Compound & Symmetry & Functional & Formation energy [eV per atom] \\
\hline
hexagonal Ta₂SrBa₃O₉ & P6₃/m & r2SCAN+D3(BJ) & -3.31 \\